Simulation summary

crystal; symmetry; system; method; result
YMnGe; P4/nmm; -; MACE-MPA-0 (machine-learned potential); formation enthalpy -0.56 eV/atom
IrNi5 (010); Amm2; slab thickness = 3.8 Å; DFT-PBEsol; "D(E) averaged from about 0.2 eV below to about 0.2 eV above EF 1.676 states/eV per atom; spin polarisation near the Fermi level -50.74 %; largest local magnetic moment (spin contribution) 0.836 Bohr magnetons"